First-principles data

[r²SCAN] AuSbF6 [P-1, #2]: formation enthalpy = -1.96 eV/atom
[r²SCAN] Co3NiN [Pm-3m]: formation enthalpy = 0.08 eV/atom
[r²SCAN] Ba4SrGa5Sn [P-6m2]: formation enthalpy = -0.61 eV/atom
[r²SCAN] Ca2RhSnGe [C2/m, #12]: formation enthalpy = -0.78 eV/atom
[r²SCAN] Mg4Ir2InSi [P-6m2]: formation enthalpy = -0.41 eV/atom
[r²SCAN] Hf2SbAs [R3m, #160]: formation enthalpy = -0.87 eV/atom
[r2SCAN+rVV10] C4H10ClN [Pnma, #62]: formation enthalpy = -0.29 eV/atom
[r²SCAN] La12Co5Ga [C2/m, #12]: formation enthalpy = -0.09 eV/atom
[r2SCAN+rVV10] CsK2Na3I6 [C2/m, #12]: formation enthalpy = -1.57 eV/atom
[r²SCAN] Fr3PaF8 [I4/mmm, #139]: formation enthalpy = -3.59 eV/atom
[r²SCAN] Ca3YPu2N6 [C2/m, #12]: formation enthalpy = -1.48 eV/atom
[r²SCAN] YPt3Si2 [C2/m, #12]: formation enthalpy = -1.11 eV/atom